Computed values

| Formula | Space group | Method | Result |
|---|---|---|---|
| tetragonal Br2 H1 Tl1 | I4/mcm | HSE06 | calculated minimum direct energy gap 3.457 eV; harmonic mean of the directional hole effective masses 0.603 m₀ |
| triclinic C5H6N2O4 | P-1 | rVV10 | calculated minimum direct energy gap 3.094 eV |
| BaLuTe2F | P4/mmm | HSEsol | calculated minimum direct energy gap 1.518 eV |
| InAlB2N4 | I-42m | DD-r²SCANH | calculated minimum direct energy gap 4.610 eV |